Calculations on ordered GaP₀.₂As₀.₆Sb₀.₂ (Imm2) with GGA-PBEsol (remark: doubtful: the gap is so narrow that the bands may be inverted) yield an effective mass of electrons of 0.03 m0. Calculations on Ag2SiTe3 (Cc) with HISS+SOC yield an effective mass of electrons of 0.14 m0. Calculations on a sheet of Sn3Pt2S10 (C2/m) (2 layers) with HSE06+D3(BJ) (remark: doubtful) yield an effective mass of electrons of 0.93 m0. Calculations on CsLiTeBr₂Cl₄ (C2) with GGA-PBEsol yield an effective mass of electrons of 1.48 m0. With PBEsol+D3, we obtain for CsAuTeSe₂ (C2/c) an effective mass of electrons of 0.41 m0. Calculations on BeZnS₂ (Pmc2₁) with r²SCAN (remark: doubtful) yield an effective mass of electrons of 0.39 m0. With DFT-LDA, we obtain for KAg2VO4 (I-42m) an effective mass of electrons of 1.00 m0. With DFT-LDA, we obtain for CsK₂CdF₅ (Immm) an effective mass of electrons of 0.49 m0. With HISS, we obtain for a 2D sheet of Mo₃S₂Se₄ (Cm) (1 layer) an effective mass of electrons of 0.40 m0. With r²SCAN, we obtain for Hf₂Ni₂GaSb (I4̄2d) an effective mass of electrons of 0.57 m0. Calculations on BaGaAlSeS₃ (Aem2) with r²SCAN yield an effective mass of electrons of 0.39 m0. With r²SCAN+D3(BJ)-ATM, we obtain for Mg2Zn3Se2Te3 (R3m) an effective mass of electrons of 0.16 m0. Calculations on Hf₂ZrSnS₈ (Pm) with r²SCAN+D3(BJ) yield an effective mass of electrons of 0.45 m0. Calculations on Y2Ga4ScAlN8 (Amm2) with rSCAN yield an effective mass of electrons of 0.25 m0. Calculations on Tl₂MnBrCl₅ (I4mm) with GGA-PBEsol yield an effective mass of electrons of 0.66 m0. Calculations on a 2D sheet of GeAs₂Te₄ (R3̄m) (2 layers) with TASK yield an effective mass of electrons of 0.06 m0. With optB88-vdW, we obtain for RbSeS₂ (P1) an effective mass of electrons of 0.86 m0. With PBEsol+D3(BJ), we obtain for MgCdTeSe (Cc) an effective mass of electrons of 0.13 m0. Calculations on CaLi4As2 (C2/m) with r²SCAN (remark: doubtful) yield an effective mass of electrons of 0.41 m0. With r²SCAN+D3(BJ)-ATM, we obtain for a 2D sheet of In₂S₃ (Cmc2₁) (2 layers) an effective mass of electrons of 0.23 m0. With TASK, we obtain for Na₂LiLu₃Rh₃Sb₃ (Imm2) an effective mass of electrons of 0.28 m0. Calculations on ordered K₀.₅Rb₀.₅UO₃ (Fm3̄m) with r²SCAN yield an effective mass of electrons of 1.24 m0. Calculations on CdHgGeTe₄ (C2) with r²SCAN yield an effective mass of electrons of 0.14 m0. Calculations on RbK4F5 (C2/m) with GGA-PBEsol yield an effective mass of electrons of 0.52 m0.